a calculation of effective masses (r2SCAN on HSE06's structure, without spin-orbit coupling) run on β-HgB₄O₇ finished: splitting between the spin-up and spin-down conduction band minima = 0.00 eV, vertical energy gap from the conduction band edge to the next band up = 0.57 eV, smallest separation ΔE_min to the next band for near-edge hole states = 0.00 eV, effective hole mass mh* along the direction of smallest mass = 2.33 mₑ, hole effective mass in the heaviest direction = 17.72 mₑ, energy separation between the VBM and the opposite-spin valence band edge = 0.00 eV
DFT-r2SCAN run on Tl₂ZrO₃ (space group #11) finished: splitting between the spin-up and spin-down conduction band minima = 0.00 eV, vertical energy gap from the conduction band edge to the next band up = 0.05 eV, smallest separation ΔE_min to the next band for near-edge hole states = 0.48 eV, effective hole mass mh* along the direction of smallest mass = 0.43 mₑ, hole effective mass in the heaviest direction = 3.62 mₑ, energy separation between the VBM and the opposite-spin valence band edge = 0.00 eV
a calculation of effective masses (r2SCAN on HSE06's structure, without spin-orbit coupling) run on InTaO3 (space group C2/m) finished: splitting between the spin-up and spin-down conduction band minima = 0.00 eV, vertical energy gap from the conduction band edge to the next band up = 0.66 eV, smallest separation ΔE_min to the next band for near-edge hole states = 0.21 eV, effective hole mass mh* along the direction of smallest mass = 1.18 mₑ, hole effective mass in the heaviest direction = 6.68 mₑ, energy separation between the VBM and the opposite-spin valence band edge = 0.00 eV
DFT-r2SCAN run on HgGa₂Se₂ (space group #166) finished: splitting between the spin-up and spin-down conduction band minima = 0.00 eV, vertical energy gap from the conduction band edge to the next band up = 1.45 eV, smallest separation ΔE_min to the next band for near-edge hole states = 1.08 eV, effective hole mass mh* along the direction of smallest mass = 0.14 mₑ, hole effective mass in the heaviest direction = 2.57 mₑ, energy separation between the VBM and the opposite-spin valence band edge = 0.00 eV
a calculation of effective masses (r2SCAN on HSE06+D3's structure, without spin-orbit coupling) run on Cu2MgSiS4 (space group Pmn21) finished: splitting between the spin-up and spin-down conduction band minima = 0.00 eV, vertical energy gap from the conduction band edge to the next band up = 0.43 eV, smallest separation ΔE_min to the next band for near-edge hole states = 0.10 eV, effective hole mass mh* along the direction of smallest mass = 0.62 mₑ, hole effective mass in the heaviest direction = 3.83 mₑ, energy separation between the VBM and the opposite-spin valence band edge = 0.00 eV
a calculation of effective masses (r2SCAN on HSE06's structure, without spin-orbit coupling) run on La₄Ga₆O₁₅ (space group #46) finished: splitting between the spin-up and spin-down conduction band minima = 0.00 eV, vertical energy gap from the conduction band edge to the next band up = 1.26 eV, smallest separation ΔE_min to the next band for near-edge hole states = 0.00 eV, effective hole mass mh* along the direction of smallest mass = 7.37 mₑ, hole effective mass in the heaviest direction = 24.74 mₑ, energy separation between the VBM and the opposite-spin valence band edge = 0.00 eV
a calculation of effective masses (r2SCAN on HSE06's structure, without spin-orbit coupling) run on Zn₃Al₂Se₆ (space group #146) finished: splitting between the spin-up and spin-down conduction band minima = 0.00 eV, vertical energy gap from the conduction band edge to the next band up = 0.92 eV, smallest separation ΔE_min to the next band for near-edge hole states = 0.08 eV, effective hole mass mh* along the direction of smallest mass = 0.47 mₑ, hole effective mass in the heaviest direction = 3.38 mₑ, energy separation between the VBM and the opposite-spin valence band edge = 0.00 eV
a calculation of effective masses (r2SCAN on HSE06's structure, without spin-orbit coupling) run on Ba₂HfO₄ (space group #139) finished: splitting between the spin-up and spin-down conduction band minima = 0.00 eV, vertical energy gap from the conduction band edge to the next band up = 0.24 eV, smallest separation ΔE_min to the next band for near-edge hole states = 0.24 eV, effective hole mass mh* along the direction of smallest mass = 0.93 mₑ, hole effective mass in the heaviest direction = 3.39 mₑ, energy separation between the VBM and the opposite-spin valence band edge = 0.00 eV
a calculation of effective masses (r2SCAN on HSE06's structure, without spin-orbit coupling) run on SrCu₂SiS₄ (space group #152) finished: splitting between the spin-up and spin-down conduction band minima = 0.00 eV, vertical energy gap from the conduction band edge to the next band up = 0.05 eV, smallest separation ΔE_min to the next band for near-edge hole states = 0.00 eV, effective hole mass mh* along the direction of smallest mass = 1.16 mₑ, hole effective mass in the heaviest direction = 8.10 mₑ, energy separation between the VBM and the opposite-spin valence band edge = 0.00 eV
a calculation of effective masses (r2SCAN on HSE06's structure, without spin-orbit coupling) run on ordered MgGe₀.₅Si₀.₅N₂ (space group #31) finished: splitting between the spin-up and spin-down conduction band minima = 0.00 eV, vertical energy gap from the conduction band edge to the next band up = 1.83 eV, smallest separation ΔE_min to the next band for near-edge hole states = 0.15 eV, effective hole mass mh* along the direction of smallest mass = 0.61 mₑ, energy separation between the VBM and the opposite-spin valence band edge = 0.00 eV, splitting between the top two valence bands at the VBM = 0.23 eV